Simulation summary

Task: estimate the r2SCAN+rVV10 result for a surface W atom (bonded to 10 W, and to 2 O of the adsorbate; 0.1 Å above the adsorbate-free surface's top heavy atom) beside reacted O2 (split into 2 × O (on W)) on bare W(110) (coverage 0.88 per nm²) (remark: other products may be lower).
Answer: shortest bond length W-W 2.69 Å, longest bond length W-W 3.19 Å, shortest bond length W-O (to the adsorbate) 2.05 Å and longest bond length W-O (to the adsorbate) 2.08 Å